DFT results

Within HISS, oxygen vacancy occupied by one hydrogen atom in amorphous InGaZnO₄ (quench rate 3 K/ps) (averaged over sites) (remark: a learned potential made the glass; not checked against measurements; leaves out sites that trap nothing, so probably too deep for the whole film; some of its traps are shallow in r2SCAN, and may ionise in a larger cell) is found to have a (+/-) charge transition level below the CBM of -0.43 eV and a +1/-1 defect level depth below the conduction band edge (positive = below E_C), after any hop to a lower-energy site in each charge state of -0.52 eV.

nitrogen substituting for oxygen in amorphous indium gallium zinc oxide (In:Ga:Zn = 3:1:2) (at an O position whose bonds measured 1.93 and 1.94 Å to Zn and 2.05 Å to In before the defect was introduced) was studied in HSE06 (relaxed in HSE06) (remark: a learned potential made the glass; not checked against measurements, and a related check on crystals missed; one site in one model), where its donor ionization energy (+/0) equals 0.86 eV, its (0/-) charge transition level below the CBM equals 0.35 eV, its (+/-) charge transition level above the VBM equals 1.65 eV, its (+/0) charge transition level above the VBM equals 1.40 eV and its acceptor ionization energy (0/-) equals 1.90 eV.